Within CCSD(T)//ωB97X-D3(BJ), gaseous CoCl2(NCMe) (name: (acetonitrile)dichlorocobalt) (remark: not checked against measurements; the ion may have a lower form) is found to have an adiabatic EA with the anion optimized to a complex of weakly interacting fragments of 2.01 eV.
Within DFT (PBEsol), randomly placed Hf atoms on Ir sites in Ir in Fm-3m (2.9 per 100 lattice sites) is found to have a shortest Hf–Hf distance of 2.90 Å, a closest Hf···Ir contact of 2.65 Å and a shortest Ir–Ir distance of 2.64 Å.
Beryllium replacing silicon (BeSi) in CN4Si2 in Aea2 was studied in DD-RSH-CAM, where its no-phonon line energy for electron trapping by the defect in charge state -1 equals 4.73 eV, its reorganization energy for electron capture by the q = -1 defect equals 0.83 eV, its average phonon energy ⟨ħω⟩ for electron trapping at a defect of charge -1 equals 115 meV, its lower bound on the Huang–Rhys factor S for electron capture in charge state -1 equals 7.2, its classical activation energy for non-radiative electron capture by a centre of charge -1 equals 4.62 eV and its peak emission energy Eem for electron capture at charge -1 (if radiative) equals 3.91 eV.
(001)-oriented polar orthorhombic Hf0.5Zr0.5O2 (space group Pca2_1) between short-circuited (110)-oriented molybdenum electrodes (8 cation planes thick, ordered alloy, bcc Mo strained to fit the film, abrupt single-domain model, polarization counted from cubic fluorite, with Mo in place of all the outermost cations and 1 O added for each outermost cation at its top interface) was studied in RPBE on r²SCAN+rVV10 geometries (remark: not checked against measurements; sensitive to spin; such voltages were far off in lab checks, mostly with the wrong sign), where its V_built-in (top-electrode minus bottom-electrode electron barrier, zero electric displacement) equals 0.98 V.
Within transition-state theory on r²SCAN+rVV10, the reaction O-H* + SiHMe(OEt)2 → O-SiHMe(OEt)* + EtOH (first ligand exchange) on α-Al2O3(0001) hydroxylated to 15.3 bridging OH/nm² (1.37 nm² cell) (remark: this method missed its lab check on barriers; a higher saddle may lie on the way) is found to have a decadic logarithm of the unimolecular rate constant (s⁻¹) for reaction of the adsorbed complex at 100 °C of -0.4, a decadic logarithm of the unimolecular rate constant (s⁻¹) for reaction of the adsorbed complex at 200 °C of 2.2, a decadic logarithm of the unimolecular rate constant (s⁻¹) for reaction of the adsorbed complex at 300 °C of 3.9 and a decadic logarithm of the unimolecular rate constant (s⁻¹) for reaction of the adsorbed complex at 400 °C of 5.1.
Within r²SCAN+rVV10, an α-In2Se3-type monolayer of GaInS2Se (S-Ga-Se-In-S from the bottom) (the polar form is the one with its fourfold metal below, uniform polarization reversal at fixed lattice, starting with the fourfold metal below and sixfold above, s is the path length over all atoms) (remark: not checked against measurements) is found to have a height of the central anion layer above the metals' mean position at s = 4.38 Å of -0.45 Å.
Within PBEsol on HSE06 geometries, an O vacancy (charge 0; 0.8 Å into the amorphous Al2O3 from the interface; nearest its centre are In at 1.4 Å, Al at 1.9 Å and O at 2.8 Å) in a stack of Al2O3/cation-terminated In0.5Ga0.5As(001) (remark: atoms' shifts narrowly missed their lab check; one small model of the interface; the alloy is an ordered stand-in; atoms move off their sites) is found to have an initial-state contribution to the defect-induced Al 2p binding-energy shift of an atom 4.0 Å from the defect's center of 0.08 eV, an initial-state contribution to the defect-induced O 1s binding-energy shift of an atom 4.0 Å from the defect's center of 0.04 eV and an initial-state contribution to the defect-induced Al 2p binding-energy shift of an atom 4.2 Å from the defect's center of 0.12 eV.
interstitial Ga near the interface in model 2 of a-SiO2 on a-InGaZnO4 (0.5 Å into the amorphous InGaZnO4 from interface 2, bonded to 5 O at charge +3, bonded to 1 In + 3 O at charge +1, Fermi level at the VBM of amorphous InGaZnO4, against α-Ga) was studied in r2SCAN meta-GGA (remark: one site in one model; includes a wider rearrangement of the stack; the defect moves or rebonds away from this site; its depth differs with its charge; not checked against measurements), where its E^f (q = +3) equals -5.70 eV.
Within harmonic transition-state theory on RPBE//rev-vdW-DF2, the reaction Al(CH3CH(CH2)CH3)2* + ZrCpCl3* → Al(CH3CH(CH2)CH3)2Cl* + ZrCpCl2* on Al-terminated D023-ZrAl3(110) (remark: only an estimate, as no saddle converged) is found to have a log10 of the forward rate coefficient in s⁻¹ per surface site at 200 °C, for unit coverages of the reactants of 8.2, a log10 of the forward rate coefficient in s⁻¹ per surface site at 300 °C, for unit coverages of the reactants of 8.9, a log10 of the forward rate coefficient in s⁻¹ per surface site at 400 °C, for unit coverages of the reactants of 9.5 and a base-10 logarithm of the per-site reverse rate constant in s⁻¹ at 300 °C and unit coverages of 5.6.
polar orthorhombic (Pca21) HfO2 with Sn on 6.25% of the cation sites ((111) film at -2% biaxial strain, one quasi-random Hf30Sn2O64 cell, lowest unconstrained path found for polarization reversal in 32 formula units) was studied in r²SCAN+rVV10, where its transition-state volume per cation equals 32.58 Å^3 and its computed band gap (at the transition state) equals 4.6 eV.
The reaction SiH2Cl* → SiH2* + Cl* (decomposition of an adsorbed fragment; the group's Cl moves to a surface Si atom that is three or more bonds from its site, and its Si atom bonds to a surface Si atom that is two bonds from its site) at the two atoms of one dimer (Si-SiH2Cl and Si-Cl) on otherwise clean Si(001)-2×1, strained by −3.0% in its plane (2.22 nm² cell) was studied in RPBE//r²SCAN+rVV10 (remark: not checked against measurements; a state with two lone dangling bonds may have a lower, spin-polarized form; the reference surface relaxed to a lower form), where its reaction energy equals -0.13 eV.
Within TASK on r²SCAN geometries, Si3Ge (P-4m2) with Tl on 2.08% of the Si sites (7.5×10²⁰ cm⁻³) (ordered alloy, periodic array of neutral dopants, site beside 2 Si and 2 Ge, at the undoped r2SCAN lattice, site symmetry mm2, no spin-orbit coupling) (remark: the same calculation in HSE06 missed its lab check; another form is close in energy, and other methods may prefer it) is found to have a c-axis optical mass m*_opt (undoped host, rigid bands, same hole concentration) of 0.314 m₀ and an optical mass for E ⊥ c in the rigid-band model of the undoped crystal at matched hole density of 0.315 m₀.
Within PW6B95-D3(BJ)//ωB97X-D3(BJ), the gas-phase addition Mo((CH3)3CN)2Cl2 + BCl3 → Mo(BCl2NC(CH3)3)((CH3)3CN)Cl3 (remark: not checked against measurements) is found to have a heat of reaction ΔH at 298 K of -66.9 kJ/mol.
initially adsorbate-free CoSi2(111) with an outermost Si-Co-Si trilayer, bearing 16.4 adsorbed N atoms per nm² (1.10 nm² cell) was studied in r²SCAN+rVV10 (remark: a rebuilt layer, which a real surface needn't reach; from a provisional projection; r2SCAN+rVV10's magnetism here may be an artefact), where its initial mean ICOHP of intact Si–Co backbonds, surface Si later bonded to 3 added N equals -2.44 eV and its mean ICOHP per intact Si–Co back bond in the modified surface, surface Si carrying 3 added N equals -2.89 eV.
Rh in place of one Ta atom in the top plane of the Ta(110) surface was studied in BEEF-vdW on rescaled rev-vdW-DF2 geometries (remark: the same calculation in rev-vdW-DF2 missed its lab check on pure metals), where its reaction energy ΔE for host + Rh(s) → Rh-substituted host + Ta(s) equals -1.46 eV and its segregation energy E_seg with respect to the same type of site at a depth of 4.6 Å (negative if this site is favoured) equals -0.16 eV.
Within HSE06 hybrid DFT, interstitial molybdenum (Mo_i) in ordered GeSe0.25S0.75 in P-1 (an ordered alloy, with the pure elements as reservoirs) (remark: a lower state may be missing; a hybrid suits this metal reservoir poorly; not checked against measurements) is found to have an energy of defect formation with the Fermi level at the gap centre of 2.21 eV, an equilibrium charge state for a mid-gap Fermi level of 2 e, a defect formation energy ΔHD,q (q = +4, EF = EV) of 0.14 eV, a defect formation energy ΔHD,q (q = +3, EF = EV) of 0.26 eV, a defect formation energy ΔHD,q (q = +2, EF = EV) of 0.57 eV and a defect formation energy ΔHD,q (q = 0, EF = EV) of 2.31 eV.
Chromium replacing gallium (CrGa) in ordered Ga0.25Al0.75P in P-43m (an ordered alloy) was studied in HSE06 hybrid DFT (remark: this method missed its lab check on levels), where its ZPL energy for hole capture by the -1 charge state equals 1.25 eV, its relaxation energy E_rel (hole capture, initial charge -1) equals 0.22 eV, its average phonon energy for hole capture in charge state -1 equals 40 meV, its lower bound to the Huang-Rhys S factor for hole capture at a centre in charge state -1 equals 5.5, its classical hole capture barrier (q = -1) equals 1.22 eV and its Eem (radiative h⁺ capture, initial charge -1) equals 1.03 eV.
An O atom (bonded to 3 In; 2.62 Å from the defect) at an O vacancy holding one H (charge -1; as H on metal; the missing O was bonded to 3 In and 1 Zn; nearest metals In at 1.8 Å, In at 2.2 Å, Zn at 2.2 Å, In at 2.3 Å and Zn at 3.7 Å) in In-Ga-Zn oxide (amorphous, 2:1:2 metal atomic ratio) was studied in HSE06 on r²SCAN geometries (remark: such values missed their lab check; a learned potential made the glass; it may ionize in a larger cell; metals trap two of the electrons, and in HSE06 such forms are almost never as stable as charge +1), where its electric quadrupole coupling constant C_Q of the O-17 nucleus equals 3.82 MHz.
Within LAK on r²SCAN geometries, an O atom (bonded to 4 Zn; 3.93 Å from the defect) at interstitial H (charge -1; as a hydroxyl; nearest metals Zn at 2.3 Å, Zn at 2.4 Å, Zn at 2.5 Å, Ga at 2.5 Å and Zn at 2.7 Å) in amorphous Ga-Zn oxide (Ga:Zn = 1:5) (remark: such values missed their lab check; a learned potential made the glass; metals trap two of the electrons, and in HSE06 such forms are almost never as stable as charge +1; includes a lasting rearrangement of the glass) is found to have an electric quadrupole coupling constant C_Q of the O-17 nucleus of -1.64 MHz.
Within HSE06 hybrid DFT, the nitrogen–nitrogen complex (NO–NO) in rhombohedral perovskite AlLaO3 (in its lowest form at each charge) (remark: not checked against measurements) is found to have a (3+/2+) CTL above the VBM of 1.71 eV.
a wurtzite Al0.67Sc0.33N(0001) film sandwiched between Ti-terminated TiN(111) electrodes under short-circuit conditions (8 cation planes thick, ordered alloy with zigzag chains of the rarer cation, rock-salt TiN strained to fit the film, abrupt single-domain model, with Pt in place of the metal of the electrode's first plane at its top interface, polarized toward the top interface, at the interface that the polarization points toward) was studied in r²SCAN+rVV10 (remark: not checked against measurements; the electrode is strained by up to 5.6%; an electrode reconstructed), where its interfacial Al–Pt contact density (Al in the film, Pt in the electrode) equals 14.5 per nm², its min. contact length (film Al to electrode Pt) equals 2.40 Å, its avg. contact length, film Al to electrode Pt equals 2.71 Å, its interfacial N–Pt contact density (N in the film, Pt in the electrode) equals 3.6 per nm², its min. contact length (film N to electrode Pt) equals 2.41 Å and its avg. contact length, film N to electrode Pt equals 2.41 Å.
The vacancy–silicon complex (VGa–SiGa) in AsGa (charge 0, spin 1, about C1 symmetry, nucleus: As with 3 Ga at 2.45 to 2.46 Å, with the most spin) was studied in r²SCAN on HSE06 geometries (remark: the ground state is unsure; the isotropic part lacks core polarization; in a test radical the isotropic part was over 25% off the all-electron value), where its ⁷⁵As isotropic hyperfine coupling constant a_iso equals 134 MHz and its ⁷⁵As anisotropic hyperfine constant b (A∥ = a + 2b) equals 80.9 MHz.
An O atom (bonded to 3 In and 1 Zn at 2.02 to 2.33 Å) in In-Ga-Zn oxide (amorphous, 10:1:1 metal atomic ratio) (defect-free, quenched sample 5) was studied in r2SCAN meta-GGA (remark: such values missed their lab check; a learned potential made the glass), where its electric quadrupole coupling constant C_Q of the O-17 nucleus equals 2.19 MHz and its asymmetry parameter η of the electric field gradient tensor equals 0.82.
Within r²SCAN+rVV10, a MoSi2N4 homobilayer, layers parallel, sliding from AbBcBbA BcCaCcB into AbBcBbA CaAbAaC stacking (under a vertical pressure of 4 GPa, sites lettered from the bottom, anions in capitals) (remark: this method missed its lab check) is found to have a domain wall (DW) width (shear type, Frenkel-Kontorova estimate) of 5.02 nm.